Calculated properties

1. zinc-blende hafnium carbide, (110)-oriented surface, 14.3 Å film: revTPSS (remark: doubtful: it includes the strain energy of another functional's geometry) surface energy 2.1 J/m²; vs measured: HfC (phase not stated): mean surface energy = 2.13 J/m² (1723 K, multiphase equilibrium)
2. Al2AsSb in R3m, (11-20)-oriented surface, 6.2 Å film: PBEsol (remark: doubtful: it includes the strain energy of another functional's geometry) surface energy 0.7 J/m²
3. CdZnS2 in P3m1, (11-20)-oriented surface, 5.9 Å film: PET-MAD-S 1.6 (machine-learned potential) surface energy 0.4 J/m²
4. Heusler ScCu2In in Fm-3m, (110)-oriented surface, 4.5 Å film: PBE (remark: doubtful: it includes the strain energy of another functional's geometry) surface energy 1.2 J/m²
5. CuAl2-type CrSb2 in I4/mcm, (101) surface, 8.5 Å film: MACE-MPA-0 (machine-learned potential) surface energy 0.5 J/m²
6. L12 Ni3Mn in Pm-3m, (111) surface, 8.1 Å film: PBEsol surface energy 2.4 J/m²
7. MnP-type nickel germanide, (100)-oriented surface, 10.6 Å film: PW91 (remark: doubtful: it includes the strain energy of another functional's geometry) surface energy 1.6 J/m²
8. LiYAlSi2 in Imm2, (100)-oriented surface, 8.1 Å film: PET-OMat-S (machine-learned potential) surface energy 0.9 J/m²
9. GePb2 in I-4m2, (100)-oriented surface, 7.0 Å film: PET-OMAD-S (machine-learned potential) surface energy 0.4 J/m²
10. Sr2HfTiO6 in I4/m, (100)-oriented surface, 11.1 Å film: PBEsol+U (remark: doubtful: it includes the strain energy of another functional's geometry) surface energy 1.3 J/m²
11. Cd2SeTe in P3m1, (11-20)-oriented surface, 4.4 Å film: PBEsol (remark: doubtful: it includes the strain energy of another functional's geometry) surface energy 0.2 J/m²
12. AuCuSnBi in P3m1, (11-20)-oriented surface, 4.4 Å film: PBE surface energy 0.5 J/m²
13. HfWO4 in Cmmm, (010)-oriented surface, 13.9 Å film: PBEsol surface energy 0.9 J/m²
14. SrCa in P4/mmm, (110)-oriented surface, 17.3 Å film: PBEsol surface energy 0.6 J/m²
15. hexagonal lanthanum oxide, (0001)-oriented surface, 18.1 Å film: PW91 (remark: doubtful: it includes the strain energy of another functional's geometry) surface energy 0.6 J/m²
16. sodium cuprate(III) in C2/m, (100)-oriented surface, 5.7 Å film: PBE surface energy 0.2 J/m²
17. fcc palladium, (001)-oriented surface, 9.9 Å film: PBE surface energy 1.5 J/m²; vs measured: Pd (fcc, Fm-3m): mean surface energy = 2.1 J/m²
18. AlGa2As3 in Cmc21, (010) surface, 3.5 Å film: PET-MAD-S 1.6+D3(BJ) (machine-learned potential) surface energy 0.6 J/m²
19. NbVCO in R3m, (11-20)-oriented surface, 6.1 Å film: r2SCAN surface energy 2.5 J/m²
20. CdHg4ZnSe6 in Cm, (010)-oriented surface, 12.8 Å film: PBE+D3(BJ) (remark: doubtful: it includes the strain energy of another functional's geometry) surface energy 0.4 J/m²
21. palladium diselenide in Pa-3, (110)-oriented surface, 6.7 Å film: optB88-vdW (remark: doubtful: it includes the strain energy of another functional's geometry) surface energy 0.7 J/m²
22. SnSi3C4 in P3m1, (11-20)-oriented surface, 4.8 Å film: PET-OMat-S (machine-learned potential) surface energy 2.1 J/m²
23. rock-salt GaN in Fm-3m, (001) surface, 6.4 Å film: r2SCAN+D3(BJ) (remark: doubtful: it includes the strain energy of another functional's geometry) surface energy 1.5 J/m²
24. MnFePtNi in P4mm, (110)-oriented surface, 7.6 Å film: PBEsol surface energy 2.3 J/m²
25. beta-silicon nitride, (0001)-oriented surface, 7.3 Å film: PBE+D3(BJ) surface energy 3.2 J/m²; vs measured: Si3N4 (phase not stated): mean surface energy = 1.8 J/m² (clean powder surface)
26. RbPb2AsBr2 in P-6m2, (11-20)-oriented surface, 4.3 Å film: r2SCAN surface energy 0.2 J/m²
27. La4S5O in Cm, (010)-oriented surface, 4.3 Å film: MACE-MPA-0 (machine-learned potential) surface energy 0.5 J/m²
28. Al2NP in R3m, (11-20)-oriented surface, 8.6 Å film: PBEsol surface energy 0.5 J/m²
29. TiWCP in R3m, (11-20)-oriented surface, 6.3 Å film: r2SCAN surface energy 2.1 J/m²
30. HfTi2N3 in I4/mmm, (110)-oriented surface, 4.3 Å film: WC (remark: doubtful: it includes the strain energy of another functional's geometry) surface energy 1.7 J/m²
31. CdHgSSe in R3m, (11-20) surface, 8.6 Å film: PBEsol+D3 (remark: doubtful: it includes the strain energy of another functional's geometry) surface energy 0.4 J/m²
32. B2 ruthenium aluminide, (110)-oriented surface, 6.4 Å film: PBE surface energy 2.2 J/m²